Computed values

pseudocubic Si₃P₄ (space group P-43m)
functional: LMBJ
electron effective mass: 0.40 m₀

Li₂SrSnTeSe₃ (space group Cm)
functional: BLYP
remark: doubtful: it relaxed to a cell whose proportions differ from the given one's by over 8%
electron effective mass: 0.54 m₀

Zn₂AsN₃ (space group Cmc2₁)
functional: LDA
electron effective mass: 0.19 m₀

ordered ZnS₀.₆Te₀.₄ (space group Imm2)
functional: LDA
electron effective mass: 0.11 m₀